Calculated properties

| crystal | space group | method | plasma frequency [eV] | rms Fermi velocity [×10⁵ m/s] | resistivity times mean free path [×10⁻¹⁶ Ω m²] | lowest plasma frequency [eV] | highest plasma frequency [eV] | resistivity times mean free path along best axis [×10⁻¹⁶ Ω m²] |
|---|---|---|---|---|---|---|---|---|
| CuNbSe2 | #11 | DFT-r2SCAN | 1.97 | 3.06 | 40.7 | 1.44 | 2.45 | 26.8 |